| crystal | symmetry | case | method | remark | result |
|---|---|---|---|---|---|
| C10H5ClO3 | P-1 | P = 2 GPa | optB88-vdW | doubtful | hole effective mass mh* harmonically averaged over directions 7.538 m_0 |
| Li10SiP2S12 | P42mc | - | r²SCAN+SOC | - | hole effective mass mh* harmonically averaged over directions 2.700 m_0 |
| β-TaNO | P21/c | at 10 GPa | HSE06 hybrid DFT | doubtful | hole effective mass mh* harmonically averaged over directions 1.242 m_0 |
| Bi2CuK4Rb | R-3m | - | r2SCAN meta-GGA | - | hole effective mass mh* harmonically averaged over directions 0.780 m_0; isotropic shear modulus μ (Hill approximation) 4.37 GPa; polycrystalline Young's modulus (Hill) 11.99 GPa; C11 30.93 GPa; C12 10.99 GPa |
| HgZn7Se7Te | P3m1 | under uniaxial strain of -1% in the [0001] direction | DFT (PBEsol) | doubtful: the gap is so narrow that the bands may be inverted | hole effective mass mh* harmonically averaged over directions 0.243 m_0 |
| InAl5N6 | P3m1 | -2% biaxial strain in the (0001) plane | DFT (PBEsol) | - | hole effective mass mh* harmonically averaged over directions 0.753 m_0; energy difference ΔE with respect to the unstrained lattice 11.85 meV/atom; direction-averaged in-plane stress σip (positive for tension) -8.571 GPa |
| C6H8N2O2Se | P21/c | - | HSE06+D3(BJ) | doubtful | hole effective mass mh* harmonically averaged over directions 4.452 m_0 |
| Cd6MgZnS6Se2 | Fmm2 | - | AK13 | - | hole effective mass mh* harmonically averaged over directions 0.638 m_0 |
| AgBa2SbO6 | I4/m | +2.4% uniaxial deformation along [001], cell otherwise fixed | HSE06 hybrid DFT | doubtful: two programs disagree under PBEsol | hole effective mass mh* harmonically averaged over directions 2.841 m_0 |
| VNbZnO6 | Cm | under uniaxial strain of -1% in the [100] direction | r2SCAN meta-GGA | - | hole effective mass mh* harmonically averaged over directions 1.493 m_0; energy difference ΔE with respect to the unstrained lattice 0.558 meV/atom; uniaxial stress (tension positive) -1.330 GPa |
| Fr2AsOF5 | I4mm | under uniaxial strain of -2.4% in the [110] direction | r²SCAN+D4 | doubtful | hole effective mass mh* harmonically averaged over directions 2.571 m_0 |
| In2CuAgTe4 | I-42m | - | TASK | - | hole effective mass mh* harmonically averaged over directions 0.195 m_0 |
| Li2CdGeSe2Te2 | Fmm2 | - | DFT (PBEsol) | doubtful | hole effective mass mh* harmonically averaged over directions 0.699 m_0 |
| Mg6S5Te | C2 | - | DFT-LDA | doubtful | hole effective mass mh* harmonically averaged over directions 0.957 m_0 |
| YGaI2Cl2 | P-1 | +1% biaxial strain in the (001) plane | HSE06 hybrid DFT | doubtful | hole effective mass mh* harmonically averaged over directions 0.796 m_0 |
| C10H10Au2Cl2N2S2 | P-1 | - | r²SCAN+rVV10 | - | hole effective mass mh* harmonically averaged over directions 4.662 m_0 |
| C7H3IN4 | P21 | at 1.5 GPa | r²SCAN+D3(BJ) | - | hole effective mass mh* harmonically averaged over directions 1.560 m_0 |
| AlAgMg2Te4 | I-42m | - | r2SCAN meta-GGA | - | hole effective mass mh* harmonically averaged over directions 0.496 m_0 |
| HgCd6Te7 | R3m | - | DFT (PBEsol) | doubtful: the gap is so narrow that the bands may be inverted | hole effective mass mh* harmonically averaged over directions 0.084 m_0 |
| MnZnGa4O8 | F-43m | -1% biaxial strain in the (111) plane | r2SCAN meta-GGA | doubtful | hole effective mass mh* harmonically averaged over directions 3.518 m_0 |
| Li2Ba2SbBi | P-6m2 | - | DFT (PBEsol) | - | hole effective mass mh* harmonically averaged over directions 0.148 m_0 |
| ScY3La2Se9 | P3m1 | - | MS1 | - | hole effective mass mh* harmonically averaged over directions 0.455 m_0 |
| BaKP | F-43m | biaxial ε∥ = +1.2%, (110) plane | DFT (PBEsol) | doubtful | hole effective mass mh* harmonically averaged over directions 1.275 m_0 |
| HfRb2Cl4Br2 | C2/m | - | DFT (PBEsol) | doubtful | hole effective mass mh* harmonically averaged over directions 1.464 m_0 |